Simulation summary

Calculations on Ag2Zn3Al3 in R32 with vdW-DF-cx (remark: doubtful) yield a N(E) within ~0.2 eV of EF of 0.179 states/eV per atom.
Calculations on BaIrPbO6 in P312 with TM yield a N(E) within ~0.2 eV of EF of 0.353 states/eV per atom, a DOS spin polarization near EF of 60.08 % and a highest spin magnetic moment among all atomic sites of 1.375 Bohr magnetons.
With r2SCAN+SOC, we obtain for Re3Si in Fm-3m (in the Ti3Si lattice) a N(E) within ~0.2 eV of EF of 0.862 states/eV per atom.
With r2SCAN, we obtain for TaCo4Al5 in P4/mmm (under biaxial strain of +1% in the (001) plane, other dimensions fixed) a N(E) within ~0.2 eV of EF of 0.430 states/eV per atom, an E_strained − E_unstrained of 3.452 meV/atom and an average in-plane normal stress (+ tensile, − compressive) of 4.337 GPa.
With PBEsol, we obtain for hexagonal Pd2Si a N(E) within ~0.2 eV of EF of 0.205 states/eV per atom.
Calculations on TaW2S4Se2 in Cm (+2.25% shear strain between [100] and [010]) with LDA yield a N(E) within ~0.2 eV of EF of 0.351 states/eV per atom.
Calculations on Mn2PtPdNi2 in P4/mmm with HSE06 yield a N(E) within ~0.2 eV of EF of 0.336 states/eV per atom, a DOS spin polarization near EF of -34.92 % and a highest spin magnetic moment among all atomic sites of 4.098 Bohr magnetons.
With LDA, we obtain for Sr2AgAl in P21/m a N(E) within ~0.2 eV of EF of 0.760 states/eV per atom.